With HSE03, we obtain for InAl4AsSb4 (space group R3m) (+1.5% uniaxial strain along [11-20]) a computed E_gap of 0.31 eV.
Calculations on berndtite (SnS₂) (space group P3̄m1) (under +2.25% shear between [11̄00] and [0001]) with HSE06+D3(BJ) yield a computed E_gap of 2.22 eV. Experiment gives unstrained SnS2 (CdI2 type, P-3m1) a band gap of 2.22 eV (single crystal, 300 K, indirect, allowed transitions, optical absorption).